NdTiO3 [Pnma], at 600 K | r²SCAN+U | lattice thermal conductivity (a): 2.9 W/(m K) | lattice thermal conductivity (b): 3.3 W/(m K) | lattice thermal conductivity (c): 3.3 W/(m K)
scotlandite (PbSO3), free holes | HSE06 + SOC | highest power factor over relaxation time (300 K): 7.6 ×10¹⁰ W/(m K² s) | highest power factor over relaxation time (600 K): 20 ×10¹⁰ W/(m K² s) | highest power factor over relaxation time (900 K): 34 ×10¹⁰ W/(m K² s)
laurite (RuS2) | r²SCAN | electronic permittivity: 14.4 | ionic permittivity: 3.06 | refractive index: 3.80 | birefringence: 0.000 | reflectance below the gap: 0.340 | electronic polarisability: 8.72 Å³ per formula unit
Mg4CdTe5 [#156] | r²SCAN and r²SCAN+rVV10 (remark: signs depend on the cell's orientation) | electrons' part of the Pockels coefficient (r33): 2.02 pm/V | electrons' part of the Pockels coefficient (r13): -1.05 pm/V | electrons' part of the Pockels coefficient (r51): -1.05 pm/V | electrons' part of the Pockels coefficient (r22): 0.80 pm/V